DFT results

crystal, symmetry, system, functional, remark, result
Hf₂AlC MAX phase, P6₃/mmc, (0001)-oriented surface, RPBE, "on the Hf side of (0001), nearest to Hf", RPBE energy barrier for dissociative chemisorption of CO(g) 0.00 eV
Hf2ZrAs, Cmcm, (130) surface, RPBE, "on (130), with the saddle 3.09 eV below the gas", RPBE energy barrier for dissociative chemisorption of CO(g) 0.00 eV
Fe₂Co₃Ge, P3̄m1, (101̄2)-oriented surface, RPBE, "on (10−12), next to Co and Fe", RPBE energy barrier for dissociative chemisorption of CO(g) 0.38 eV; dissociation barrier of adsorbed CO (RPBE) 1.85 eV; transition-state energy E_TS for dissociative adsorption of CO with the RPBE functional 0.38 eV; DFT-RPBE energy of side-by-side CO dissociation products -1.48 eV
Hf2Nb2C3, R-3m, (10-17) surface, RPBE, "on (10−17), with the saddle 1.00 eV below the gas", RPBE energy barrier for dissociative chemisorption of CO(g) 0.00 eV
Li3Ag2, P4/mmm, (001) surface, RPBE, "on the first side of (001), with the saddle 0.20 eV below the gas", RPBE energy barrier for dissociative chemisorption of CO(g) 0.00 eV
Mn₄FeGe, Cmmm, (010)-oriented surface, RPBE, "on the Mn side of (010), with the saddle 0.72 eV below the gas", RPBE energy barrier for dissociative chemisorption of CO(g) 0.00 eV